DFT results

DFT (r2SCAN) gives AlNbO4(010) (space group Pbcn) (5.6 Å thick film) an EA of 3.41 eV.

DFT-PBEsol gives PtSTe(11-20) (space group P3m1) (5.8 Å thick film) a surface energy per unit area of 0.89 J/m².

DFT-PBE predicts that Mn3Sn (space group P6_3/mmc) has a net magnetization of 1.30 μB per atom.

PET-MAD-S 1.6 (machine-learned potential) predicts that Ag6AsCa6P4Sb (space group P-6) has a volume of 21.0 Å³/atom.

DFT-PBE gives the Al_Si defect (site 2 of 4) in GeSi4 (space group R-3m) (1 in every 24 substituted) a cell parameter a of 3.921 Å, a unit-cell parameter c of 48.02 Å, an average distance from the dopant site to its 4 nearest neighbors of 2.454 Å and an atomic volume change ΔΩ/Ω_0 of 0.902 %.

PBE0@PBE predicts that a (110) slab of hafnon (HfO4Si) (7.0 Å thick film) has a theoretical electronic band gap of 6.74 eV. In the lab, bulk HfO4Si (amorphous) shows a band gap of 6.0 eV.

r²SCAN+D3(BJ) predicts that As5Ga3In2(11-20) (space group R3m) (6.2 Å thick film) has an EA of 4.65 eV.

PBE+D3(BJ) predicts that the Sb_Se defect in S3SeSnTi (space group P3m1) (1 in every 4 substituted) (remark: doubtful) has an energy of substitution of 1.69 eV.

MACE-MPA-0 (machine-learned potential) gives AsNbPTa(010) (space group Pc) (4.8 Å thick film) a surface energy per unit area of 1.54 J/m².

DFT (r2SCAN) predicts that HfW(100) (space group Cmmm) (8.3 Å thick film) has a work function Φ of 3.63 eV.

SevenNet-0 (machine-learned potential) predicts that Hf2O8SiZr (space group Pmmm) has an enthalpy of formation of -3.11 eV atom⁻¹.

DFT (LDA) gives LiO6ReSr2 (space group I4/m) a volume of 11.5 Å³/atom.